optB88-vdW predicts that the (010) surface of Ag2SiTe3 in P21/c (10.9 Å film) has an EA of 4.20 eV.
HISS predicts that the (010) surface of LiVF6 in C2/m (10.8 Å film) has an EA of 6.66 eV.
DFT-LDA gives an isolated sheet of ScSbSeTe$_{2}$ in C2/m, no. 12 (1 layer) an EA of 4.38 eV.
r2SCAN meta-GGA gives the (010) surface of ordered In$_{0.5}$Ga$_{0.5}$P$_{0.75}$As$_{0.25}$ in Cm, no. 8 (8.1 Å film) an EA of 3.68 eV.
r2SCAN meta-GGA predicts that the (100) surface of AgPbSeF in P4/nmm, no. 129 (4.1 Å film) has an EA of 2.99 eV.
DFT (PBEsol) predicts that the (11-20) surface of HgZn4S2Te3 in R3m (4.1 Å film) has an EA of 3.33 eV.
HISS gives the (110) surface of half-Heusler LuPtSb in F-43m, no. 216 (11.4 Å film) an EA of 3.66 eV.
GAM gives an isolated sheet of InAlS$_{3}$ an EA of 4.47 eV.
r2SCAN+D3(BJ)-ATM gives a sheet of W2Mo3S2Se8 an EA of 3.93 eV.
DFT-LDA predicts that a sheet of Sn2S3Se in P-1 (2 layers) has an EA of 5.61 eV.
SCAN+rVV10 predicts that an isolated sheet of HfNAt in Pmmn, no. 59 (1 layer) has an EA of 3.84 eV.
rev-vdW-DF2 predicts that the (001) surface of SrPb2F6 in Immm (6.2 Å film) has an EA of 2.29 eV.